O-site N near the a-HfO₂/a-In₃GaZn₂O₈ interface, 6.4 Å into the amorphous In3GaZn2O8 from interface 1, at a site bonded to 1 Ga + 2 In + 1 Zn / HISS (remark: one site in one model; shallow levels aren't counted; includes a wider rearrangement of the stack; a more oxidized form may be more stable; its depth differs with its charge) / stable charge with the Fermi level at the VBM of amorphous In3GaZn2O8: 5 e / stable charge with the Fermi level at the CBM of amorphous In3GaZn2O8: -1 e
amorphous In-Ga-Zn oxide (In:Ga:Zn = 2:1:3), O atom (bonded to 2 In and 2 Zn; 3.25 Å from the defect) at an O vacancy (charge +2; the missing O was bonded to 1 In, 1 Ga and 2 Zn; nearest metals Zn at 2.2 Å, Ga at 2.3 Å, Zn at 2.4 Å, In at 2.6 Å and Zn at 3.4 Å) / HSE06 on r2SCAN geometries (remark: such values missed their lab check; a learned potential made the glass) / quadrupole coupling C_Q of ¹⁷O: -2.60 MHz
Ni₂Al₃ intermetallic (P3̄m1, #164), Ta diffusion by exchange with a vacancy, on Ni's site, paired with a vacancy of Ni / DFT-r2SCAN / Bader charge of Ta (at the transition state): -0.57 e / magnetic moment of Ta (at the transition state): 0 μB / relaxation volume (at the transition state): 12.7 Å³ / shortest Ta-Al distance (at the transition state): 2.58 Å / shortest Ta-Ni distance (at the transition state): 2.60 Å
Si(NHSiH₃)F₂-NHSiH₃ + HO₂⁻ (O-O intact) in aqueous solution, Si-N bond cleavage (silicon nitride cluster model), 3 further explicit waters, etchant at 1 mol/L, associative path / PBE0-D3(BJ)/SMD//B3LYP-D4 (remark: this method missed its lab check; in ωB97M-V/SMD it lies below a neighboring minimum, so is no barrier from that side) / Gibbs energy of the second transition state relative to the separated reactants (H transfer, 25 °C): -1.1 kJ/mol
reaction Ir(hfac)(CO)2(g) + 5/4 N2H4(g) → Ir(s) + CF3CHO(g) + 2 HCN(g) + 3 CO(g) + 1/4 N2(g) + 3 HF(g), hfac: hexafluoroacetylacetonate / ωB97M(2) with measured sublimation enthalpies (remark: the same calculation in ωB97M-V missed its lab check) / reaction enthalpy at 298 K: 1.81 eV
reactant complex of the gas-phase ligand exchange Ta((CH3)3CN)(N(CH3)2)3 + AlH(CH3)2 → TaH((CH3)3CN)(N(CH3)2)2 + Al(N(CH3)2)(CH3)2, singlet / ωB97X-D3(BJ) / Al-N distance (bond that the reaction forms): 3.78 Å / Al-N Mayer bond order (bond that the reaction forms): 0.00
β-Ga₂O₃ (C2/m, #12), Li–Cl complex (LiGa–ClO), charge 0, spin 1/2, on the Ga site with 4 O at a mean 1.84 Å and the O site with 3 Ga at a mean 1.91 Å, about C1 symmetry, nucleus: Ga with 4 O at 1.83 to 1.86 Å, 3.28 Å from the atom with the most spin / r2SCAN on HSE06 geometries (remark: the sign means little, as η is near 1) / quadrupole coupling eQVzz/h of ⁶⁹Ga: 17.7 MHz
β-Si₃N₄(0001) with 6.0 NH₂/nm² and 6.0 NH/nm², band of the rock of CH3 bonded to N (mixed with the antisymmetric deformation of CH3 bonded to N; the highest in wavenumber of 3 such; 2 modes per cell) at the reacting site before the step N-Hf(NH2)(NMe2)2* + NH3 → N-Hf(NH2)2(NMe2)* + HNMe2 (earlier: Hf(NMe2)4 binds at N-H and loses NMe2 as HNMe2, then NH3 replaces the grafted group's NMe2 with NH2, releasing HNMe2), 1.5 nm² cell / DFT-PBEsol (remark: not checked against measurements) / infrared intensity (per cell, field normal to the surface): 19 km/mol
hydroxyl-covered wurtzite-type ZnO(0001) bearing 5.6 bridge-bonded OH groups per square nanometer, surface Zn atom (bonded to 4 O; 1.3 Å below the adsorbate-free surface's top heavy atom) beside intact adsorbed iPrOH, coverage 0.92 per nm² / r2SCAN ΔSCF on r2SCAN+rVV10 geometries (remark: the slab has an unscreened polarization field; the slab's own field lowers the top's lines by roughly 0.2 eV against the substrate's; at best metastable, as a reacted form is lower; a bond of the surface opens) / core-level Zn 2p3/2 binding-energy shift (relative to the substrate's own line): 0.66 eV / initial-state part of the Zn 2p3/2 shift (relative to the substrate's own line): 0.44 eV
Ni diffusion along the coincidence interface of Rh(111) with β-Si3N4(0001), matched at 25:3 surface cells, rotated by 30°, Si3N4 strained by 2% and 2% / RPBE (remark: the same calculation in r2SCAN missed its lab check; an idealized interface) / energy of the substitutional Ni above the most stable state of Ni there: 0.00 eV / energy of the pair of substitutional Ni and a vacancy on Rh sites above the most stable state of Ni there: 0.71 eV / energy of the Ni interstitial or interstitialcy above the most stable state of Ni there: 0.79 eV
Re substituting for Ta in amorphous Ir₄₅Ta₅₅, mean over sites / DFT-r2SCAN (remark: a learned potential made the glass) / Bader charge of Re: -0.52 e / Bader volume of Re: 17.2 Å³ / magnetic moment of Re: 0 μB / distance from Re to its nearest atom: 2.61 Å
non-crystalline In–Ga–Zn oxide with [In]:[Ga]:[Zn] = 3:1:1, O atom (bonded to 2 In and 2 Zn; 3.06 Å from the defect) at interstitial H (charge -1; as H on metal; nearest metals In at 1.9 Å, In at 1.9 Å, Ga at 3.2 Å, Ga at 3.3 Å and Ga at 3.3 Å) / LAK on r2SCAN geometries (remark: such values missed their lab check; a learned potential made the glass; usually not the lowest form at this charge; the sign means little, as η is near 1) / quadrupole coupling C_Q of ¹⁷O: 2.80 MHz
amorphous In-Ga-Zn oxide (In:Ga:Zn = 1:1:2), O atom (bonded to 2 In and 2 Zn; to 2 In and 1 Zn without the defect; 2.75 Å from the defect) at an O vacancy holding two H (charge 0; as two H on metals; the missing O was bonded to 1 In, 1 Ga and 2 Zn; nearest metals In at 2.1 Å, Zn at 2.1 Å, Zn at 2.1 Å, Ga at 2.5 Å and Zn at 3.4 Å) / LAK on r2SCAN geometries (remark: such values missed their lab check; a learned potential made the glass) / quadrupole coupling C_Q of ¹⁷O: 3.23 MHz
bixbyite In₂O₃, As replacing O (AsO), charge +3, As relaxed off the site, like an interstitial beside a vacancy / DFT-r2SCAN / distance from As to In (the 2nd nearest In among the neighbors of As and of its starting site): 2.85 Å / stretching force constant between As and In (the 2nd nearest In among the neighbors of As and of its starting site): 3.5 eV/Å² / distance from As to In (the 3rd nearest In among the neighbors of As and of its starting site): 3.40 Å / stretching force constant between As and In (the 3rd nearest In among the neighbors of As and of its starting site): 0.9 eV/Å² / distance from As to In (the 4th nearest In among the neighbors of As and of its starting site): 3.73 Å / stretching force constant between As and In (the 4th nearest In among the neighbors of As and of its starting site): 0.5 eV/Å²
Rh(CH₃C(O)CHC(CH₂)O)(acac)2* → Rh(acac)2* + CH₃C(O)CHC(CH₂)O* at the rhodium (100) surface, acac: acetylacetonate / rev-vdW-DF2 (remark: this method puts whole depositions too far uphill) / reaction energy (each species adsorbed separately): -0.27 eV
glassy GeSe₂, reaction Ge-Se + HBr → Ge-Br + H-Se of one molecule with one Ge-Se bond, at one 2.5 Å bond picked for a low transition state, with the attacked Ge bonded to 3 Se, and the leaving Se to 2 Ge at an angle of 93° to the bond / transition-state theory on r2SCAN+rVV10 (remark: not checked against measurements; a learned potential made the glass; no tunnelling or back reaction) / log10 of the prefactor in s⁻¹ (including the zero-point term, 900 °C): 12.0